- Mg3Bi2 intermetallic [R-3c], (0001) surface, slab thickness = 8.6 Å: PET-MAD-S 1.6 (machine-learned potential) γ_surf 0.6 J m-2
- Ta4Mo3 intermetallic [R-3m], (0001) surface, slab thickness = 19.6 Å: DFT (r2SCAN) γ_surf 3.0 J m-2
- tantalum copper germanide Ta5Cu4Ge4 [I4/m], (101) surface, slab thickness = 6.9 Å: r²SCAN+SOC (remark: doubtful: it includes the strain energy of another functional's geometry) γ_surf 2.3 J m-2
- RhCo2Ni intermetallic [P4mm], (110) surface, slab thickness = 5.4 Å: DFT (r2SCAN) γ_surf 2.4 J m-2
- Nb2Ru3Al intermetallic [P4/mmm], (110) surface, slab thickness = 8.7 Å: DFT-PBEsol γ_surf 2.3 J m-2
- In3B2PAs4 [Imm2], (100) surface, 3.8 Å film: PET-OMat-S (machine-learned potential) γ_surf 0.3 J m-2
- In2Ga2P3As(11-20) surface [P3m1], slab thickness = 4.0 Å: hybrid DFT (HSE06) γ_surf 0.5 J m-2
- BaMg5Pt2 intermetallic [Immm], (010) surface, slab thickness = 4.1 Å: HSE12s (remark: doubtful: it includes the strain energy of another functional's geometry) γ_surf 0.8 J m-2
- NiSbTe(001) surface [P213], slab thickness = 9.4 Å: SevenNet-0 (machine-learned potential) γ_surf 0.3 J m-2
- VMo4GeSi2(101) surface [I4/mcm], slab thickness = 10.8 Å: PET-OMat-S (machine-learned potential) γ_surf 2.0 J m-2
- lithium chloride LiCl2 [P-1], (100) surface, slab thickness = 7.0 Å: hybrid DFT (HSE06) (remark: doubtful: it includes the strain energy of another functional's geometry) γ_surf 0.1 J m-2
- iridium silicide Ir2Si [Pnma], (100) surface, slab thickness = 7.9 Å: hybrid DFT (HSE06) (remark: doubtful: it includes the strain energy of another functional's geometry) γ_surf 2.7 J m-2
- sodium gallium oxide NaGaO2 [I-42d], (110) surface, slab thickness = 3.7 Å: hybrid DFT (HSE06) γ_surf 0.7 J m-2
- LaSO(110) surface [Cmce], slab thickness = 10.7 Å: r²SCAN+D4 (remark: doubtful: it includes the strain energy of another functional's geometry) γ_surf 1.1 J m-2
- potassium uranium oxide K2UO4 [I4/mmm], (001) surface, slab thickness = 19.8 Å: SevenNet-0 (machine-learned potential) γ_surf 0.2 J m-2
- Hf2CoAu intermetallic [P21/m], (010) surface, slab thickness = 4.2 Å: rMS-RPBEl (remark: doubtful: it includes the strain energy of another functional's geometry) γ_surf 1.8 J m-2
- YPd2ZnGa2 intermetallic [P-3m1], (11-20) surface, slab thickness = 4.3 Å: DFT-PBEsol γ_surf 1.3 J m-2
- nickel silver sulfide Ni4AgS8 [F-43m], (001) surface, slab thickness = 9.6 Å: MS-B86bl (remark: doubtful: it includes the strain energy of another functional's geometry) γ_surf 0.2 J m-2
- UIr3 intermetallic [Pm-3m], (111) surface, slab thickness = 6.9 Å: HSEsol (remark: doubtful: it includes the strain energy of another functional's geometry) γ_surf 2.7 J m-2
- Ta3W2Mo intermetallic [P3m1], (11-20) surface, slab thickness = 4.6 Å: rev-vdW-DF2 (remark: doubtful: it includes the strain energy of another functional's geometry) γ_surf 3.1 J m-2
- NbFeIrAl intermetallic [F-43m], (110) surface, slab thickness = 4.3 Å: PET-OMat-S (machine-learned potential) γ_surf 2.0 J m-2
- gold indium antimonide Au3InSb2 [I4/mmm], (110) surface, slab thickness = 11.2 Å: hybrid DFT (HSE06) (remark: doubtful: it includes the strain energy of another functional's geometry) γ_surf 0.4 J m-2
- HfTiN [C2/m], (001) surface, 14.5 Å film: hybrid DFT (HSE06) (remark: doubtful: it includes the strain energy of another functional's geometry) γ_surf 1.9 J m-2
- Cd3SSe2(010) surface [Cc], slab thickness = 12.7 Å: HISS (remark: doubtful: it includes the strain energy of another functional's geometry) γ_surf 0.4 J m-2
- TiAuAl intermetallic [I4mm], (100) surface, slab thickness = 8.8 Å: AM05 (remark: doubtful: it includes the strain energy of another functional's geometry) γ_surf 2.0 J m-2
- MnP-type PdSi [Pnma], (110) surface, 5.8 Å film: DFT-PBEsol γ_surf 1.6 J m-2
- magnesium zinc selenide MgZn4Se5 [I-4], (100) surface, slab thickness = 13.5 Å: hybrid DFT (HSE06) γ_surf 0.7 J m-2
- zinc-blende BP [F-43m], (110) surface, 19.2 Å film: DFT (r2SCAN) γ_surf 2.1 J m-2
- La3Cu2Zn7 [C2/m], (100) surface, 4.4 Å film: DFT (LDA) (remark: doubtful: it includes the strain energy of another functional's geometry) γ_surf 1.2 J m-2
- YPt2Si [Pnma], (100) surface, 7.3 Å film: DFT (LDA) (remark: doubtful: it includes the strain energy of another functional's geometry) γ_surf 2.1 J m-2
- WNi3Zn2 intermetallic [P4/mmm], (101) surface, slab thickness = 10.3 Å: DFT (r2SCAN) γ_surf 2.4 J m-2
- BaSc2S3 [P-3m1], (11-20) surface, 9.5 Å film: DFT (LDA) (remark: doubtful: it includes the strain energy of another functional's geometry) γ_surf 1.0 J m-2